Computed values

Q: What does HSE06+D3(BJ) give for the ordered Cd0.5Hg0.5Te (11-20) surface (P3m1) (t_film = 9.2 Å)?
A: The ionization potential is 5.7 eV.

Q: What does DFT-PBE give for the LiNbO3-type lithium metatantalate (11-20) surface (t_film = 5.2 Å)?
A: The ionization potential is 6.3 eV.

Task: estimate the DFT-PBE result for a (100)-oriented surface of HfO2 (hafnium(IV) oxide) (Pca21) (t_film = 5.2 Å).
Answer: ionization potential 7.6 eV

Q: What does DFT-PBE give for the Hf2CoCuGe2 (11-20) surface (R3m) (t_film = 8.2 Å)?
A: The ionization potential is 4.1 eV.